Calculated properties

CaNiRuO6 [C2]
functional: HSE06 hybrid DFT
highest Ru on-site moment magnitude within atom-centered spheres: 1.01 μB
highest O on-site moment magnitude within atom-centered spheres: 0.16 μB